Simulation summary

gaseous ReBr4, name: rhenium tetrabromide by ωB97X-D3(BJ) → center–ligand internuclear distance R(Re–Br) 2.365 Å, smallest bromine–rhenium–bromine angle 94 °, largest ∠Br–Re–Br 118 °